Calculated properties

## single Pt adatom at a close-packed step of Au(100)
transition-state theory on r²SCAN+rVV10 results
remark: this method missed its lab check on barriers; the search for paths was incomplete; the adatom is metastable, as it's lower once it enters or rearranges the surface; a saddle lies slightly off the traced path
terrace hopping rate per path at 25 °C: 7.3e-09 s⁻¹
terrace hopping rate per path at 100 °C: 9.7e-05 s⁻¹
terrace hopping rate per path at 250 °C: 4.9 s⁻¹
terrace hopping rate per path at 400 °C: 2000 s⁻¹

## single Cu adatom at an A step (with a square microfacet) of Ti(0001)
transition-state theory on r²SCAN+rVV10 with PBEsol's prefactor results
remark: this method missed its lab check on barriers; the program warned about an electronic state; only a scale, as the barrier is under 3 kT
terrace hopping rate per path at 25 °C: 1.3e+12 s⁻¹
terrace hopping rate per path at 100 °C: 1.4e+12 s⁻¹
terrace hopping rate per path at 250 °C: 1.6e+12 s⁻¹
terrace hopping rate per path at 400 °C: 1.7e+12 s⁻¹

## single palladium adatom at the B-type step edge, with its triangular microfacet, on hafnium (0001)
transition-state theory on RPBE with PBEsol's prefactor results
remark: the same calculation in r2SCAN+rVV10 missed its lab check on barriers
terrace hopping rate per path at 25 °C: 2.4e+08 s⁻¹
terrace hopping rate per path at 100 °C: 1.5e+09 s⁻¹
terrace hopping rate per path at 250 °C: 1.2e+10 s⁻¹
terrace hopping rate per path at 400 °C: 3.9e+10 s⁻¹

## single Cu adatom at an A step (with a square microfacet) of Zn(0001)
transition-state theory on r²SCAN+rVV10 results
remark: this method missed its lab check on barriers; the adatom is metastable, as it's lower once it enters or rearranges the surface
terrace hopping rate per path at 25 °C: 1.1e+11 s⁻¹

## a single Au adatom at an A step (with a square microfacet) of Ir(111)
transition-state theory on r²SCAN+rVV10 results
remark: this method missed its lab check on barriers
terrace hopping rate per path at 25 °C: 1.1e+09 s⁻¹
terrace hopping rate per path at 100 °C: 4.6e+09 s⁻¹
terrace hopping rate per path at 250 °C: 2.3e+10 s⁻¹
terrace hopping rate per path at 400 °C: 5.6e+10 s⁻¹

## single Mn adatom at an A step (with a square microfacet) of Ag(111)
transition-state theory on PBEsol with r²SCAN+rVV10's prefactor results
remark: the same calculation in r2SCAN+rVV10 missed its lab check on barriers; the adatom is metastable, as it's lower once it enters or rearranges the surface; only a scale, as the barrier is under 3 kT
terrace hopping rate per path at 25 °C: 1.8e+11 s⁻¹
terrace hopping rate per path at 100 °C: 2.9e+11 s⁻¹
terrace hopping rate per path at 250 °C: 4.7e+11 s⁻¹
terrace hopping rate per path at 400 °C: 6.2e+11 s⁻¹

## single gold adatom at the B-type step edge, with its triangular microfacet, on rhodium (111)
transition-state theory on PBEsol results
remark: the same calculation in r2SCAN+rVV10 missed its lab check on barriers; only a scale, as the barrier is under 3 kT
terrace hopping rate per path at 400 °C: 9.6e+10 s⁻¹

## single Cu adatom at an A step (with a square microfacet) of Pd(111)
transition-state theory on r²SCAN+rVV10 with PBEsol's prefactor results
remark: this method missed its lab check on barriers; the slab's magnetism may be an artefact; only a scale, as the barrier is under 3 kT
terrace hopping rate per path at 250 °C: 1.3e+11 s⁻¹
terrace hopping rate per path at 400 °C: 2.5e+11 s⁻¹